Formula; Symmetry; Case; Functional; Remark; Work function [eV]
Ba2SrCa; F-43m; (110) surface, 9.9 Å film; HSE06 hybrid DFT; -; 2.5
Hf₃ZrCN₂; R3m, rhombohedral; (112̄0) slab, 4.8 Å thick; DFT-LDA; -; 3.1
NbNi3; R-3m; (0001) surface, 12.8 Å film; EV93; -; 4.3
Pd₆Al₅; Immm, orthorhombic; (001) slab, 19.3 Å thick; r2SCAN+rVV10+SOC; -; 4.9
CmPd3; Pm-3m; (111) surface, 9.4 Å film; HSE06 hybrid DFT; not the ground state; 3.8
MgHfZn; P4/nmm, tetragonal; (100) slab, 6.4 Å thick; r2SCAN+SOC; -; 3.5
ordered PdIn₀.₇₅Al₀.₂₅; P4/mmm, tetragonal; (110) slab, 4.4 Å thick; r2SCAN meta-GGA; -; 4.5
ZrPdAg; P6₃/mmc, hexagonal; (101̄0) slab, 12.3 Å thick; rev-vdW-DF2; -; 3.6
ScTiNi; P6̄2m, hexagonal; (101̄0) slab, 3.6 Å thick; GGA-PBEsol; -; 3.0
Pt₃Pd₇; C2/m, monoclinic; (100) slab, 6.9 Å thick; r2SCAN+SOC; -; 4.8
TiTaW2; Imm2; (010) surface, 9.0 Å film; r2SCAN meta-GGA; -; 4.8
Ba₂Y₂Bi₂S; I4/mmm, tetragonal; (100) slab, 12.9 Å thick; HSE06 hybrid DFT; -; 2.6